Calculated properties

* Co2Fe5Ni5 (space group C2/m): HSE06 near-Fermi-level density of states (DOS, window half-width ≈ 0.4 eV) 0.310 states/eV per atom, spin polarisation in the vicinity of the Fermi level -30.16 %, largest local magnetic moment (spin contribution) 3.327 μB
* Fe4 Pd4 Pt5 (space group I4/m, no. 87): BEEF-vdW near-Fermi-level density of states (DOS, window half-width ≈ 0.4 eV) 0.843 states/eV per atom, spin polarisation in the vicinity of the Fermi level -41.88 %, largest local magnetic moment (spin contribution) 3.084 μB
* As1 Mn1 Mo1 (space group P4̄3m, no. 215): AM05 near-Fermi-level density of states (DOS, window half-width ≈ 0.4 eV) 0.481 states/eV per atom
* C5 Ge1 Si4 Sn2 (space group Pmm2, no. 25): r2SCAN near-Fermi-level density of states (DOS, window half-width ≈ 0.4 eV) 0.056 states/eV per atom
* Sc5Hf3As8 (space group R-3m): AM05 near-Fermi-level density of states (DOS, window half-width ≈ 0.4 eV) 0.337 states/eV per atom
* Ag2 Au9 Cu1 (space group Cmmm, no. 65), under an applied pressure of 4 GPa: HISS near-Fermi-level density of states (DOS, window half-width ≈ 0.4 eV) 0.211 states/eV per atom
* Mo1 Nb1 Ta1 W1 (space group Imm2, no. 44): TM near-Fermi-level density of states (DOS, window half-width ≈ 0.4 eV) 0.764 states/eV per atom
* Nb1 Pt14 V1 (space group Imm2, no. 44): r2SCAN near-Fermi-level density of states (DOS, window half-width ≈ 0.4 eV) 1.137 states/eV per atom, spin polarisation in the vicinity of the Fermi level 15.04 %, largest local magnetic moment (spin contribution) 1.659 μB
* Fe4 Ga1 In3 Ir8 (space group Pm3̄m, no. 221): AM05 near-Fermi-level density of states (DOS, window half-width ≈ 0.4 eV) 0.915 states/eV per atom, spin polarisation in the vicinity of the Fermi level -66.17 %, largest local magnetic moment (spin contribution) 3.163 μB
* Pt4 Se8 Te2 V1 (space group P3m1, no. 156): optB88-vdW near-Fermi-level density of states (DOS, window half-width ≈ 0.4 eV) 0.419 states/eV per atom, spin polarisation in the vicinity of the Fermi level 36.91 %, largest local magnetic moment (spin contribution) 1.662 μB
* Ba1 Co4 P8 Sr1 (space group P4/mmm, no. 123), +1% (001) biaxial strain: optB86b-vdW near-Fermi-level density of states (DOS, window half-width ≈ 0.4 eV) 0.579 states/eV per atom, average of the two in-plane principal stresses (tension taken as positive) 2.011 GPa
* Sc5GeSeS4 (space group C2/m), +3.6% biaxial strain in the (010) plane: LDA near-Fermi-level density of states (DOS, window half-width ≈ 0.4 eV) 0.254 states/eV per atom